DFT results

When chalcopyrite copper indium sulfide ((001) plane strained biaxially by +1.5%) is calculated with r²SCAN, the relative change in the (001) interplanar spacing is -1.998 %.

When Na2SrBiF in P4/mmm, No. 123 is calculated with LDA (remark: doubtful: the gap is so narrow that the bands may be inverted), the direction-averaged hole mass m_h (harmonic mean) is 0.205 m0.

When AuSi in Immm (on the lattice of CuSi) is calculated with HSEsol (remark: without LO-TO splitting), the maximum zone-center phonon frequency (no LO-TO splitting) is 619 1/cm.

We ran PET-OMAD-S (machine-learned potential) on beta-AlGaO3 and found that its compression modulus is 172 GPa.

We ran r²SCAN on SrCaTi2SnO8 in Cm (remark: without LO-TO splitting) and found that its maximum zone-center phonon frequency (no LO-TO splitting) is 683 1/cm.

When In5N2P2As in R3m, No. 160 is calculated with HSE06, the calculated energy band gap is 0.00 eV.

When Ga4SnSb2Te in I-42m, No. 121 (P = 2 GPa) is calculated with LDA, the mean atomic volume is 27.2 Å³ per atom.

When TiWCN in Amm2, No. 38 is calculated with SevenNet-0 (machine-learned potential), the ΔH_f is -0.64 eV atom⁻¹.

When Cu8Se3O in F-43m, No. 216 is calculated with r2SCAN0, the mean atomic volume is 20.7 Å³ per atom.

We ran MACE-MPA-0 (machine-learned potential) on Cr2NiPt5 in I4/mmm, No. 139 and found that its ΔH_f is -0.23 eV atom⁻¹.

We ran PBEsol+DMFT on Co2Pt2IrAl in P4mm, No. 99 (cell parameters taken from Co2Pt2NiAl) and found that its maximum PM-phase persistent d-shell moment is 1.305 μ_B, its largest equal-time local magnetic moment of any d shell is 1.811 μ_B and its quasiparticle mass enhancement is 2.272.

When Ta4ZrVN6 in P-6, No. 174 is calculated with r2SCAN+SOC, the mean atomic volume is 11.3 Å³ per atom.